| compound | symmetry | functional | remark | magnetization M [Bohr magnetons per atom] |
|---|---|---|---|---|
| rhombohedral Pd4Ni3 | R-3m | r2SCAN | - | 0.0 |
| trigonal Ho3N2 | P-3m1 | r2SCAN | 4f moments left out | 0.0 |
| SnO | Cmce | r2SCAN+rVV10 | - | 0.0 |
| double perovskite ReYBa2O6 | - | r2SCAN | the magnetic order is undecided | 0.2 |